Relaxed structures from a DFT study of an adatom of Al on free-standing monolayer SnSe (puckered)

They can include metastable forms and reference structures, such as a clean host or a free molecule. Learned potentials proposed many of the starting structures, and made any amorphous part.

A slab (AlSe50Sn50, charge +2, net moment 1 μB), relaxed in rev-vdW-DF2:
101
Lattice="21.3365 0 0 0 21.9672 0 0 0 19" pbc="T T F"
Sn 0.008 8.906 7.53
Sn 4.289 8.89 7.545
Sn 12.779 8.891 7.546
Sn 17.06 8.906 7.53
Sn 0.012 13.256 7.542
Sn 17.056 13.256 7.542
Sn 4.257 0.121 7.638
Sn 8.534 0.089 7.61
Sn 12.811 0.122 7.638
Sn 17.096 0.117 7.636
Sn 21.309 0.116 7.635
Sn 4.28 4.485 7.574
Sn 8.534 4.472 7.589
Sn 12.788 4.485 7.574
Sn 0.029 4.551 7.566
Sn 17.04 4.551 7.567
Sn 8.534 8.866 7.553
Sn 4.292 13.267 7.557
Sn 8.534 13.297 7.582
Sn 12.777 13.268 7.557
Sn 0.043 17.602 7.564
Sn 17.025 17.602 7.565
Sn 4.287 17.696 7.606
Sn 8.534 17.698 7.607
Sn 12.781 17.696 7.606
Se 6.406 6.926 7.717
Se 10.662 6.926 7.717
Se 2.15 6.959 7.701
Se 14.918 6.959 7.702
Se 19.202 6.972 7.701
Se 2.16 11.336 7.698
Se 6.419 11.333 7.72
Se 10.649 11.333 7.721
Se 14.908 11.336 7.699
Se 19.202 11.336 7.692
Se 2.158 15.72 7.737
Se 14.911 15.721 7.738
Se 19.202 15.718 7.727
Se 6.403 15.754 7.749
Se 10.666 15.755 7.749
Se 19.202 20.107 7.681
Se 6.393 2.542 7.761
Se 10.675 2.543 7.762
Se 2.116 2.566 7.819
Se 14.953 2.566 7.819
Se 19.203 2.631 7.766
Se 6.384 20.141 7.783
Se 10.684 20.141 7.783
Se 2.09 20.158 7.789
Se 14.979 20.159 7.79
Se 8.534 0.357 10.333
Se 4.263 4.779 10.302
Se 8.534 4.753 10.313
Se 12.805 4.779 10.302
Se 17.073 4.836 10.3
Se 21.333 4.837 10.299
Se 4.273 9.139 10.276
Se 8.534 9.124 10.286
Se 12.795 9.139 10.277
Se 0.009 9.159 10.254
Se 17.059 9.159 10.255
Se 0.02 13.498 10.268
Se 4.289 13.517 10.289
Se 8.534 13.537 10.31
Se 12.78 13.517 10.289
Se 17.048 13.498 10.268
Se 0.016 17.865 10.326
Se 4.251 17.948 10.327
Se 8.534 17.931 10.334
Se 12.817 17.949 10.327
Se 17.053 17.866 10.326
Sn 19.203 19.455 10.268
Se 0.001 0.45 10.382
Se 4.24 0.393 10.364
Se 12.828 0.393 10.365
Se 17.068 0.451 10.384
Sn 6.447 6.717 10.432
Sn 10.62 6.718 10.432
Sn 2.216 6.83 10.413
Sn 14.853 6.83 10.413
Sn 19.203 6.875 10.421
Sn 2.149 11.103 10.417
Sn 6.422 11.088 10.431
Sn 10.646 11.088 10.432
Sn 14.919 11.103 10.417
Sn 19.202 11.103 10.411
Sn 2.181 15.402 10.446
Sn 14.888 15.402 10.447
Sn 19.202 15.379 10.442
Sn 6.431 2.295 10.479
Sn 10.637 2.295 10.479
Sn 2.278 2.509 10.534
Sn 14.79 2.51 10.535
Sn 19.203 2.89 10.45
Sn 6.416 15.49 10.462
Sn 10.653 15.49 10.462
Sn 2.177 19.923 10.5
Sn 6.403 19.865 10.497
Sn 10.665 19.865 10.497
Sn 14.892 19.923 10.5
Al 19.203 21.918 11.47

A slab (AlSe50Sn50, charge +1), relaxed in rev-vdW-DF2:
101
Lattice="21.3365 0 0 0 21.9672 0 0 0 19" pbc="T T F"
Sn 12.815 0.099 7.35
Sn 17.111 0.109 7.278
Sn 21.295 0.112 7.281
Sn 0.031 4.532 7.289
Sn 4.274 4.48 7.332
Sn 8.536 4.471 7.342
Sn 12.797 4.479 7.331
Sn 17.038 4.53 7.288
Sn 0.008 8.898 7.305
Sn 4.29 8.886 7.328
Sn 8.535 8.867 7.337
Sn 12.78 8.887 7.327
Sn 17.061 8.899 7.305
Sn 0.01 13.261 7.316
Sn 4.286 13.268 7.334
Sn 12.783 13.269 7.335
Sn 17.061 13.262 7.316
Sn 0.027 17.621 7.306
Sn 17.044 17.622 7.306
Sn 4.254 0.101 7.351
Sn 8.535 0.088 7.352
Se 19.202 2.598 7.394
Se 2.149 6.954 7.44
Se 14.92 6.956 7.44
Se 19.203 6.963 7.429
Se 19.203 11.334 7.442
Sn 8.534 13.293 7.36
Se 19.204 15.711 7.448
Sn 4.273 17.688 7.353
Sn 8.534 17.683 7.355
Sn 12.796 17.689 7.353
Se 19.204 20.138 7.381
Se 6.398 2.541 7.477
Se 10.673 2.541 7.477
Se 2.124 2.56 7.506
Se 14.946 2.558 7.508
Se 6.409 6.932 7.472
Se 10.661 6.933 7.472
Se 2.154 11.332 7.453
Se 6.412 11.338 7.483
Se 10.656 11.339 7.482
Se 14.916 11.333 7.452
Se 2.144 15.726 7.473
Se 6.399 15.746 7.486
Se 10.669 15.745 7.485
Se 14.925 15.726 7.47
Se 2.099 20.145 7.473
Se 6.39 20.132 7.491
Se 10.68 20.131 7.49
Se 14.971 20.142 7.472
Se 17.136 0.407 10.016
Se 21.269 0.409 10.018
Se 17.077 4.789 10.013
Se 21.328 4.788 10.014
Se 0.003 9.146 10.024
Se 17.066 9.146 10.024
Se 0.011 13.512 10.034
Se 17.059 13.514 10.035
Se 17.08 17.904 10.04
Se 21.327 17.905 10.04
Sn 19.204 19.644 10.032
Se 4.237 0.368 10.071
Se 8.535 0.355 10.07
Se 12.833 0.366 10.07
Sn 19.203 2.649 10.096
Se 8.536 4.733 10.063
Se 4.258 4.75 10.052
Se 12.812 4.751 10.051
Sn 19.202 6.779 10.143
Se 4.268 9.131 10.051
Se 8.535 9.13 10.059
Se 12.801 9.132 10.05
Se 4.273 13.53 10.055
Se 8.534 13.544 10.079
Se 12.797 13.531 10.056
Se 8.535 17.935 10.074
Se 4.24 17.953 10.068
Se 12.828 17.952 10.068
Sn 6.409 2.284 10.19
Sn 10.662 2.284 10.191
Sn 2.16 2.363 10.219
Sn 14.911 2.359 10.22
Sn 2.179 6.742 10.151
Sn 6.416 6.676 10.184
Sn 10.656 6.676 10.184
Sn 14.89 6.744 10.151
Sn 2.14 11.084 10.168
Sn 6.416 11.07 10.193
Sn 10.654 11.071 10.192
Sn 14.929 11.085 10.166
Sn 19.203 11.087 10.159
Sn 2.159 15.433 10.186
Sn 14.91 15.435 10.183
Sn 19.203 15.423 10.165
Sn 6.406 15.488 10.198
Sn 10.663 15.488 10.197
Sn 2.134 19.915 10.185
Sn 6.395 19.867 10.205
Sn 10.674 19.867 10.205
Sn 14.936 19.914 10.184
Al 19.2 0.003 11.722

A slab (AlSe50Sn50, net moment 1 μB), relaxed in rev-vdW-DF2:
101
Lattice="21.3365 0 0 0 21.9672 0 0 0 19" pbc="T T F"
Sn 0 0.035 7.288
Sn 4.33 0.147 7.344
Sn 8.557 0.128 7.342
Sn 12.778 0.128 7.342
Sn 17.006 0.147 7.344
Sn 4.319 17.645 7.35
Sn 17.017 17.644 7.349
Sn 0 4.483 7.381
Sn 4.259 4.497 7.357
Sn 8.555 4.537 7.359
Sn 12.78 4.537 7.359
Sn 17.077 4.497 7.356
Sn 0 8.887 7.376
Sn 4.268 8.896 7.369
Sn 8.517 8.902 7.37
Sn 12.818 8.902 7.37
Sn 17.068 8.896 7.369
Sn 0 13.302 7.388
Sn 4.265 13.293 7.384
Sn 8.553 13.267 7.36
Sn 12.783 13.267 7.36
Sn 17.071 13.293 7.384
Sn 0 17.745 7.367
Sn 8.554 17.683 7.353
Sn 12.781 17.683 7.353
Se 2.145 20.115 7.418
Se 19.19 20.115 7.417
Se 2.126 2.535 7.506
Se 6.394 2.542 7.456
Se 14.942 2.542 7.455
Se 19.209 2.535 7.506
Se 10.668 2.556 7.453
Se 2.133 6.946 7.477
Se 6.388 6.931 7.469
Se 10.668 6.912 7.464
Se 14.948 6.932 7.468
Se 19.202 6.946 7.477
Se 6.409 11.322 7.472
Se 10.668 11.293 7.49
Se 14.926 11.322 7.472
Se 2.125 11.351 7.482
Se 19.21 11.352 7.482
Se 6.425 15.704 7.479
Se 10.668 15.713 7.467
Se 14.911 15.704 7.478
Se 2.144 15.761 7.497
Se 19.191 15.76 7.496
Se 6.421 20.132 7.462
Se 10.668 20.115 7.467
Se 14.914 20.132 7.461
Se -0.001 0.333 10.023
Se 4.246 0.324 10.074
Se 17.09 0.324 10.074
Se 8.539 0.375 10.06
Se 12.797 0.375 10.06
Se -0.001 4.734 10.092
Se 4.245 4.732 10.072
Se 8.509 4.737 10.08
Se 12.827 4.738 10.079
Se 17.09 4.732 10.072
Se -0.001 9.135 10.09
Se 4.253 9.138 10.085
Se 8.523 9.113 10.085
Se 12.813 9.113 10.085
Se 17.082 9.138 10.085
Se -0.001 13.548 10.105
Se 4.262 13.529 10.096
Se 8.545 13.515 10.077
Se 12.79 13.514 10.077
Se 17.073 13.529 10.096
Se 4.331 17.921 10.083
Se 8.546 17.926 10.068
Se 12.79 17.926 10.068
Se 17.005 17.921 10.082
Se -0.001 17.968 10.092
Sn 2.425 19.928 10.096
Sn 18.911 19.928 10.096
Sn 6.443 2.346 10.161
Sn 10.668 2.326 10.166
Sn 14.893 2.346 10.16
Sn 2.165 2.353 10.214
Sn 19.171 2.353 10.214
Sn 2.116 6.716 10.19
Sn 6.367 6.701 10.18
Sn 10.668 6.701 10.171
Sn 14.968 6.702 10.179
Sn 19.22 6.716 10.19
Sn 10.668 11.03 10.2
Sn 2.119 11.113 10.194
Sn 6.366 11.087 10.184
Sn 14.97 11.088 10.184
Sn 19.216 11.114 10.194
Sn 6.419 15.428 10.189
Sn 14.917 15.429 10.189
Sn 2.105 15.542 10.21
Sn 10.668 15.46 10.18
Sn 19.231 15.542 10.209
Sn 6.479 19.909 10.174
Sn 10.668 19.863 10.18
Sn 14.857 19.909 10.174
Al -0.001 20.249 11.712

A slab (AlSe50Sn50, charge -1), relaxed in rev-vdW-DF2:
101
Lattice="21.3365 0 0 0 21.9672 0 0 0 19" pbc="T T F"
Sn 16.979 0.27 7.274
Se 18.996 20.393 7.293
Sn 21.221 0.114 7.48
Sn 12.79 0.106 7.635
Sn 17.016 4.529 7.635
Sn 17.063 17.576 7.612
Sn 8.475 0.088 7.74
Se 19.228 2.599 7.655
Sn 0.011 4.528 7.676
Sn 8.48 4.485 7.735
Sn 12.722 4.551 7.682
Sn 12.756 8.873 7.74
Sn 17.064 8.922 7.74
Sn 12.784 17.701 7.697
Se 14.922 20.161 7.681
Sn 4.146 0.001 7.821
Se 6.361 2.524 7.848
Se 10.607 2.57 7.795
Se 14.876 2.65 7.825
Sn 4.24 4.484 7.77
Se 10.664 6.927 7.837
Se 14.943 6.97 7.787
Se 19.225 6.985 7.82
Sn 0.011 8.935 7.792
Sn 4.269 8.941 7.827
Sn 8.475 8.922 7.784
Sn 8.517 13.251 7.822
Sn 12.782 13.27 7.767
Sn 17.081 13.285 7.801
Se 14.92 15.715 7.804
Sn 8.502 17.666 7.8
Se 10.66 20.132 7.813
Se 2.13 2.565 7.868
Se 2.149 6.985 7.868
Se 6.364 6.968 7.904
Se 6.474 11.276 7.939
Se 10.684 11.324 7.89
Se 14.937 11.336 7.861
Se 19.22 11.353 7.914
Sn 0.018 13.334 7.901
Sn 4.218 13.364 7.904
Se 10.668 15.741 7.867
Sn 4.19 17.599 7.899
Se 6.365 20.107 7.913
Se 2.136 11.364 7.982
Se 6.418 15.705 7.968
Se 19.199 15.673 7.974
Se 2.045 20.035 8.013
Se 2.223 15.592 8.184
Sn 21.2 17.746 8.284
Sn 19.352 19.507 9.881
Se 17.082 0.44 10.023
Se 21.185 0.332 10.215
Se 12.817 0.394 10.343
Se 17.059 17.985 10.291
Se 8.545 0.363 10.444
Sn 19.154 2.465 10.415
Se 12.811 4.739 10.393
Se 17.076 4.759 10.352
Se 21.322 4.754 10.4
Se 12.856 17.986 10.396
Sn 14.988 19.974 10.4
Se 4.23 0.362 10.512
Sn 10.665 2.314 10.499
Sn 14.91 2.374 10.528
Se 4.234 4.725 10.488
Se 8.506 4.73 10.453
Sn 10.603 6.718 10.545
Sn 14.889 6.691 10.494
Sn 19.187 6.714 10.52
Se 8.622 9.056 10.495
Se 12.827 9.087 10.46
Se 17.06 9.125 10.457
Se 21.331 9.138 10.515
Se 8.625 13.518 10.539
Se 17.035 13.507 10.517
Se 12.832 13.569 10.474
Sn 14.925 15.501 10.526
Se 8.569 17.962 10.503
Sn 10.695 19.903 10.529
Sn 2.05 2.272 10.561
Sn 6.369 2.28 10.558
Sn 2.123 6.703 10.566
Sn 6.387 6.665 10.599
Se 4.249 9.123 10.552
Sn 10.668 11.009 10.595
Sn 6.37 11.114 10.648
Sn 14.929 11.065 10.566
Sn 19.18 11.087 10.618
Se 4.492 13.34 10.611
Se 21.275 13.515 10.628
Sn 10.701 15.515 10.576
Se 4.312 17.923 10.606
Sn 6.41 19.88 10.624
Sn 2.136 11.064 10.677
Sn 6.463 15.391 10.674
Sn 19.169 15.449 10.694
Sn 2.143 19.757 10.752
Sn 2.147 15.417 10.897
Se 0.345 17.554 11.025
Al 18.983 21.612 11.726

A slab (AlSe50Sn50, charge -2, net moment 1 μB), relaxed in rev-vdW-DF2:
101
Lattice="21.3365 0 0 0 21.9672 0 0 0 19" pbc="T T F"
Sn 0.001 0.045 7.343
Sn 8.549 0.15 7.397
Sn 12.789 0.15 7.397
Sn 4.322 0.183 7.4
Sn 17.016 0.182 7.4
Se 6.386 2.499 7.45
Se 10.669 2.512 7.448
Sn 0.001 4.505 7.404
Sn 4.252 4.515 7.391
Sn 17.086 4.515 7.391
Sn 8.564 4.571 7.394
Sn 12.775 4.571 7.394
Se 2.138 6.925 7.445
Se 6.397 6.894 7.436
Se 10.668 6.866 7.423
Se 14.941 6.894 7.436
Se 19.199 6.925 7.445
Sn 0.001 8.921 7.39
Sn 4.269 8.925 7.381
Sn 8.504 8.935 7.375
Sn 12.834 8.935 7.375
Sn 17.069 8.924 7.381
Se 2.134 11.318 7.445
Se 6.429 11.291 7.426
Se 10.669 11.272 7.432
Se 14.908 11.291 7.427
Se 19.204 11.318 7.445
Sn 0.001 13.341 7.418
Sn 4.25 13.335 7.402
Sn 8.557 13.294 7.37
Sn 12.78 13.293 7.37
Sn 17.088 13.335 7.402
Se 10.669 15.704 7.446
Sn 4.306 17.666 7.402
Sn 8.549 17.717 7.39
Sn 12.789 17.717 7.39
Sn 17.033 17.665 7.403
Sn 0.001 17.815 7.398
Se 2.132 20.068 7.45
Se 2.124 2.512 7.505
Se 14.951 2.499 7.45
Se 19.213 2.512 7.505
Se 2.156 15.705 7.487
Se 6.427 15.689 7.453
Se 14.91 15.689 7.453
Se 19.181 15.705 7.488
Se 6.409 20.104 7.471
Se 10.669 20.095 7.46
Se 14.928 20.104 7.471
Se 19.206 20.069 7.451
Se 0.001 0.286 10.072
Se 4.243 0.322 10.129
Se 8.536 0.338 10.111
Se 12.803 0.338 10.111
Se 17.096 0.322 10.129
Se 0.001 4.734 10.108
Se 4.253 4.717 10.1
Se 8.507 4.707 10.107
Se 12.832 4.708 10.106
Se 17.087 4.717 10.1
Sn 6.366 6.745 10.146
Sn 14.973 6.745 10.146
Sn 10.67 6.77 10.131
Se 0.001 9.114 10.099
Se 4.267 9.112 10.09
Se 8.546 9.078 10.082
Se 12.793 9.077 10.082
Se 17.072 9.112 10.09
Sn 6.363 11.128 10.136
Sn 10.67 11.074 10.145
Sn 14.977 11.128 10.136
Se 0.002 13.486 10.126
Se 4.296 13.472 10.108
Se 8.553 13.478 10.083
Se 12.786 13.478 10.083
Se 17.043 13.472 10.109
Se 0.001 17.849 10.119
Se 4.323 17.846 10.138
Se 17.016 17.845 10.138
Se 8.546 17.9 10.102
Se 12.794 17.9 10.102
Sn 2.477 19.973 10.134
Sn 18.861 19.973 10.135
Sn 2.137 2.371 10.214
Sn 6.459 2.404 10.154
Sn 10.67 2.355 10.155
Sn 14.88 2.404 10.154
Sn 19.202 2.372 10.214
Sn 2.122 6.751 10.156
Sn 19.217 6.751 10.156
Sn 2.116 11.151 10.156
Sn 19.223 11.151 10.156
Sn 6.422 15.461 10.16
Sn 10.67 15.474 10.152
Sn 14.918 15.461 10.16
Sn 2.106 15.573 10.2
Sn 19.233 15.573 10.2
Sn 6.473 19.92 10.174
Sn 10.67 19.897 10.17
Sn 14.867 19.92 10.174
Al 0.001 20.095 11.657
